Computed values

Pb4Si3C (space group P3m1) was studied in PET-OMAD-S (machine-learned potential), where its C44 equals 9.48 GPa, its VRH Poisson's ratio equals 0.341, its polycrystalline longitudinal elastic wave velocity vl equals 3.188 km/s, its polycrystalline shear wave velocity equals 1.565 km/s and its Debye temperature (elastic) equals 175.0 K.